Calculated properties

- Au2ZnAl2 in Pmmn, no. 59: r2SCAN states at the Fermi level 0.25 per eV per atom